Calculations on Zn at the coincidence interface of Ru(0001) with N-terminated wurtzite AlN(000-1) (most stable site, one solute atom per 0.76 nm², matched at 4:3 surface cells, rotated by 30°, AlN strained by 0.5% and 0.5%) with r²SCAN (remark: an idealized interface, with no sites tried inside the AlN) yield a distance between the zinc solute and its closest ruthenium neighbor of 2.54 Å, a distance between the zinc solute and its closest nitrogen neighbor of 2.73 Å, a distance between the zinc solute and its closest aluminum neighbor of 3.14 Å, a net Bader charge of the Zn solute of 0.48 e and a Voronoi volume of the Zn solute of 13.8 Å^3.